{"formula": "wurtzite AlN", "case": "Al_{N}, net spin 3 μB at charge +1 and 2 μB at charge 0", "xc": "HSE06", "remark": "such values missed their lab check", "structural relaxation energy of the q = +1 state from the atomic positions of the q = 0 state [eV]": 0.80, "Huang–Rhys factor in charge state +1, starting from the geometry of charge state 0": 17, "effective phonon energy ħΩ in charge state +1, along the +1/0 configuration coordinate [meV]": 38, "structural relaxation energy of the q = 0 state from the atomic positions of the q = +1 state [eV]": 0.74, "Huang–Rhys factor in charge state 0, starting from the geometry of charge state +1": 16, "effective phonon energy ħΩ in charge state 0, along the +1/0 configuration coordinate [meV]": 38}
{"formula": "zincblende CdTe", "case": "Sb_{Cd}, net spin 0 μB at charge +1 and 1 μB at charge 0", "xc": "HISS", "remark": "such values missed their lab check", "structural relaxation energy of the q = +1 state from the atomic positions of the q = 0 state [eV]": 0.81}
{"formula": "sapphire (Al2O3)", "case": "Ge_{Al}-Va_{O}, net spin 0 μB at charge +3 and 1 μB at charge +2, in a metastable form at charge +3", "xc": "HISS", "remark": "one charge is never the lowest (negative U); the pair isn't bound at some charges; such values missed their lab check", "structural relaxation energy of the q = +3 state from the atomic positions of the q = +2 state [eV]": 1.85, "Huang–Rhys factor in charge state +3, starting from the geometry of charge state +2": 40, "effective phonon energy ħΩ in charge state +3, along the +3/+2 configuration coordinate [meV]": 40, "structural relaxation energy of the q = +2 state from the atomic positions of the q = +3 state [eV]": 1.89, "Huang–Rhys factor in charge state +2, starting from the geometry of charge state +3": 41, "effective phonon energy ħΩ in charge state +2, along the +3/+2 configuration coordinate [meV]": 40}
{"formula": "4H-SiC", "case": "Va_{Si}-F_{i}, on the hexagonal site of Si, net spin 1 μB at charge 0 and 2 μB at charge -1", "xc": "HISS", "remark": "the spin is unsure; may be a broken-symmetry spin state; such values missed their lab check", "structural relaxation energy of the q = 0 state from the atomic positions of the q = -1 state [eV]": 0.54, "Huang–Rhys factor in charge state 0, starting from the geometry of charge state -1": 11, "effective phonon energy ħΩ in charge state 0, along the 0/-1 configuration coordinate [meV]": 43, "structural relaxation energy of the q = -1 state from the atomic positions of the q = 0 state [eV]": 0.38, "Huang–Rhys factor in charge state -1, starting from the geometry of charge state 0": 8.2, "effective phonon energy ħΩ in charge state -1, along the 0/-1 configuration coordinate [meV]": 39}
{"formula": "c-In2O3", "case": "As_{O}, net spin 1 μB at charge +4 and 0 μB at charge +3", "xc": "r²SCAN", "remark": "it has rearranged away from the named sites; one charge is never the lowest (negative U); such values missed their lab check", "structural relaxation energy of the q = +4 state from the atomic positions of the q = +3 state [eV]": 0.85, "Huang–Rhys factor in charge state +4, starting from the geometry of charge state +3": 39, "effective phonon energy ħΩ in charge state +4, along the +4/+3 configuration coordinate [meV]": 17, "structural relaxation energy of the q = +3 state from the atomic positions of the q = +4 state [eV]": 0.75, "Huang–Rhys factor in charge state +3, starting from the geometry of charge state +4": 32, "effective phonon energy ħΩ in charge state +3, along the +4/+3 configuration coordinate [meV]": 18}
{"formula": "cubic diamond (C)", "case": "Be_{C}-Va_{C}, net spin 1 μB at charge -1 and 2 μB at charge -2", "xc": "DD-r2SCAN", "remark": "such values missed their lab check", "structural relaxation energy of the q = -1 state from the atomic positions of the q = -2 state [eV]": 0.08, "Huang–Rhys factor in charge state -1, starting from the geometry of charge state -2": 1.5, "effective phonon energy ħΩ in charge state -1, along the -1/-2 configuration coordinate [meV]": 54, "structural relaxation energy of the q = -2 state from the atomic positions of the q = -1 state [eV]": 0.20, "Huang–Rhys factor in charge state -2, starting from the geometry of charge state -1": 2.9, "effective phonon energy ħΩ in charge state -2, along the -1/-2 configuration coordinate [meV]": 68}
{"formula": "cubic Y2O3", "case": "Zn_{Y}, on the Y site with 6 O neighbours at a mean 2.28 Å, net spin 3 μB at charge +2 and 2 μB at charge +1, in a metastable form at charge +2", "xc": "DD-r2SCAN", "remark": "the same atoms are lower as another defect; such values missed their lab check", "structural relaxation energy of the q = +2 state from the atomic positions of the q = +1 state [eV]": 0.94, "Huang–Rhys factor in charge state +2, starting from the geometry of charge state +1": 25, "effective phonon energy ħΩ in charge state +2, along the +2/+1 configuration coordinate [meV]": 30, "structural relaxation energy of the q = +1 state from the atomic positions of the q = +2 state [eV]": 1.43, "Huang–Rhys factor in charge state +1, starting from the geometry of charge state +2": 36, "effective phonon energy ħΩ in charge state +1, along the +2/+1 configuration coordinate [meV]": 36}
{"formula": "Si-I", "case": "Ge_{Si}-F_{i}, net spin 1 μB at charge 0 and 0 μB at charge -1, in a metastable form at charge 0", "xc": "HISS", "remark": "one charge is never the lowest (negative U); the pair isn't bound at some charges; from an extrapolated curve; such values missed their lab check", "structural relaxation energy of the q = 0 state from the atomic positions of the q = -1 state [eV]": 0.28, "Huang–Rhys factor in charge state 0, starting from the geometry of charge state -1": 10}
{"formula": "luzonite Ga3AlAs4", "sg": "P-43m", "case": "Pd_{Ga}, an ordered alloy", "xc": "HSE06", "remark": "unreliable, as a larger cell changes the relaxation energy greatly", "reorganization energy for electron capture by the q = 0 defect [eV]": 0.17, "average phonon energy ⟨ħω⟩ for electron trapping at a defect of charge 0 [meV]": 23}
{"formula": "InGaZnO4", "sg": "P2/m", "case": "F_{i}-F_{i}, with its cations ordered, net spin 1 μB at charge -1 and 0 μB at charge -2, in a metastable form at charge -2", "xc": "DD-r2SCAN", "remark": "one charge is never the lowest (negative U); such values missed their lab check", "structural relaxation energy of the q = -1 state from the atomic positions of the q = -2 state [eV]": 1.23, "Huang–Rhys factor in charge state -1, starting from the geometry of charge state -2": 36, "effective phonon energy ħΩ in charge state -1, along the -1/-2 configuration coordinate [meV]": 30, "structural relaxation energy of the q = -2 state from the atomic positions of the q = -1 state [eV]": 1.37, "Huang–Rhys factor in charge state -2, starting from the geometry of charge state -1": 37, "effective phonon energy ħΩ in charge state -2, along the -1/-2 configuration coordinate [meV]": 34}
{"formula": "zincblende ZnSe", "case": "Se_{Zn}, net spin 1 μB at charge +1 and 0 μB at charge 0", "xc": "DD-r2SCAN", "remark": "such values missed their lab check", "structural relaxation energy of the q = +1 state from the atomic positions of the q = 0 state [eV]": 0.37, "Huang–Rhys factor in charge state +1, starting from the geometry of charge state 0": 24, "effective phonon energy ħΩ in charge state +1, along the +1/0 configuration coordinate [meV]": 14, "structural relaxation energy of the q = 0 state from the atomic positions of the q = +1 state [eV]": 0.56, "Huang–Rhys factor in charge state 0, starting from the geometry of charge state +1": 35, "effective phonon energy ħΩ in charge state 0, along the +1/0 configuration coordinate [meV]": 15}
{"formula": "rutile TiO2", "sg": "P42/mnm", "case": "Mg on Ti's site, net spin 0 μB at charge 0 and 1 μB at charge -1, in a metastable form at charge -1", "xc": "HISS", "remark": "the same atoms are lower as another defect; one charge is never the lowest (negative U); depends on the cell's size; such values missed their lab check", "structural relaxation energy of the q = 0 state from the atomic positions of the q = -1 state [eV]": 1.12, "Huang–Rhys factor in charge state 0, starting from the geometry of charge state -1": 17, "effective phonon energy ħΩ in charge state 0, along the 0/-1 configuration coordinate [meV]": 62, "structural relaxation energy of the q = -1 state from the atomic positions of the q = 0 state [eV]": 1.09, "Huang–Rhys factor in charge state -1, starting from the geometry of charge state 0": 17, "effective phonon energy ħΩ in charge state -1, along the 0/-1 configuration coordinate [meV]": 58}
{"formula": "alpha-quartz SiO2", "sg": "P3221", "case": "interstitial F, net spin 0 μB at charge +1 and 1 μB at charge 0, in a metastable form at charge +1", "xc": "r²SCAN", "remark": "the same atoms are lower as another defect; one charge would lose its carrier to a band; from an extrapolated curve; such values missed their lab check", "structural relaxation energy of the q = +1 state from the atomic positions of the q = 0 state [eV]": 1.98}
{"formula": "β-Si3N4", "sg": "P63/m", "case": "Ti on Si's site next to interstitial H, net spin 0 μB at charge +1 and 1 μB at charge 0, in a metastable form at charge 0", "xc": "HISS", "remark": "such values missed their lab check", "structural relaxation energy of the q = +1 state from the atomic positions of the q = 0 state [eV]": 0.88, "Huang–Rhys factor in charge state +1, starting from the geometry of charge state 0": 11, "effective phonon energy ħΩ in charge state +1, along the +1/0 configuration coordinate [meV]": 73, "structural relaxation energy of the q = 0 state from the atomic positions of the q = +1 state [eV]": 0.89, "Huang–Rhys factor in charge state 0, starting from the geometry of charge state +1": 11, "effective phonon energy ħΩ in charge state 0, along the +1/0 configuration coordinate [meV]": 70}
{"formula": "hexagonal La2O3", "sg": "P-3m1", "case": "N_{O}, net spin 0 μB at charge +1 and 1 μB at charge 0, in a metastable form at charge +1", "xc": "DD-r2SCAN", "remark": "one charge is never the lowest (negative U); a lower electronic state was found; such values missed their lab check", "structural relaxation energy of the q = +1 state from the atomic positions of the q = 0 state [eV]": 2.37, "structural relaxation energy of the q = 0 state from the atomic positions of the q = +1 state [eV]": 4.01}
{"formula": "zincblende InP", "sg": "F-43m", "case": "In_{P}, net spin 2 μB at charge 0 and 1 μB at charge -1", "xc": "r²SCAN", "remark": "such values missed their lab check", "structural relaxation energy of the q = 0 state from the atomic positions of the q = -1 state [eV]": 0.21, "Huang–Rhys factor in charge state 0, starting from the geometry of charge state -1": 16, "effective phonon energy ħΩ in charge state 0, along the 0/-1 configuration coordinate [meV]": 12, "structural relaxation energy of the q = -1 state from the atomic positions of the q = 0 state [eV]": 0.23, "Huang–Rhys factor in charge state -1, starting from the geometry of charge state 0": 17, "effective phonon energy ħΩ in charge state -1, along the 0/-1 configuration coordinate [meV]": 13}
{"formula": "diamond-cubic Ge", "sg": "Fd-3m", "case": "As_{Ge}-P_{Ge}, net spin 0 μB at charge +2 and 1 μB at charge +1", "xc": "HISS", "remark": "the pair isn't bound at some charges; from an extrapolated curve; such values missed their lab check", "structural relaxation energy of the q = +1 state from the atomic positions of the q = +2 state [eV]": 0.31, "Huang–Rhys factor in charge state +1, starting from the geometry of charge state +2": 20}
{"formula": "monoclinic HfO2", "case": "N_{O}-Va_{O}, on the O site with 4 Hf neighbours at a mean 2.20 Å and the O site with 4 Hf neighbours at a mean 2.20 Å, net spin 1 μB at charge 0 and 0 μB at charge -1, in a metastable form at charge 0", "xc": "r²SCAN", "remark": "such values missed their lab check", "structural relaxation energy of the q = 0 state from the atomic positions of the q = -1 state [eV]": 0.91, "Huang–Rhys factor in charge state 0, starting from the geometry of charge state -1": 27, "effective phonon energy ħΩ in charge state 0, along the 0/-1 configuration coordinate [meV]": 26, "structural relaxation energy of the q = -1 state from the atomic positions of the q = 0 state [eV]": 0.89, "Huang–Rhys factor in charge state -1, starting from the geometry of charge state 0": 26, "effective phonon energy ħΩ in charge state -1, along the 0/-1 configuration coordinate [meV]": 27}
{"formula": "ZB GaAs", "case": "C_{i}, net spin 1 μB at charge +1 and 2 μB at charge 0, in a metastable form at charge +1", "xc": "HISS", "remark": "the spin is unsure; such values missed their lab check", "structural relaxation energy of the q = +1 state from the atomic positions of the q = 0 state [eV]": 0.16, "Huang–Rhys factor in charge state +1, starting from the geometry of charge state 0": 7.1, "effective phonon energy ħΩ in charge state +1, along the +1/0 configuration coordinate [meV]": 22, "structural relaxation energy of the q = 0 state from the atomic positions of the q = +1 state [eV]": 0.19, "Huang–Rhys factor in charge state 0, starting from the geometry of charge state +1": 7.6, "effective phonon energy ħΩ in charge state 0, along the +1/0 configuration coordinate [meV]": 24}
{"formula": "wurtzite BeO", "case": "B_{Be}, net spin 1 μB at charge -2 and 0 μB at charge -3, in a metastable form at charge -2", "xc": "HSE06", "remark": "one charge is never the lowest (negative U); such values missed their lab check", "structural relaxation energy of the q = -2 state from the atomic positions of the q = -3 state [eV]": 2.41, "structural relaxation energy of the q = -3 state from the atomic positions of the q = -2 state [eV]": 2.52}
{"formula": "In3AlAs4", "sg": "P-43m", "case": "Au_{Al}, an ordered alloy", "xc": "HSE06", "remark": "a lower state may be missing; unreliable, as a larger cell changes the relaxation energy greatly", "reorganization energy for electron capture by the q = 0 defect [eV]": 0.15, "average phonon energy ⟨ħω⟩ for electron trapping at a defect of charge 0 [meV]": 18}
{"formula": "β-Ga2O3", "case": "N_{O}-Va_{Ga}, on the Ga site with 4 O neighbours at a mean 1.84 Å and the O site with 3 Ga neighbours at a mean 1.91 Å, net spin 1 μB at charge +3 and 0 μB at charge +2, in a metastable form at charge +2", "xc": "DD-r2SCAN", "remark": "one charge is never the lowest (negative U); the same atoms are lower as another defect; it has rearranged away from the named sites; such values missed their lab check", "structural relaxation energy of the q = +3 state from the atomic positions of the q = +2 state [eV]": 1.98, "Huang–Rhys factor in charge state +3, starting from the geometry of charge state +2": 45, "effective phonon energy ħΩ in charge state +3, along the +3/+2 configuration coordinate [meV]": 41, "structural relaxation energy of the q = +2 state from the atomic positions of the q = +3 state [eV]": 2.14, "Huang–Rhys factor in charge state +2, starting from the geometry of charge state +3": 42, "effective phonon energy ħΩ in charge state +2, along the +3/+2 configuration coordinate [meV]": 48}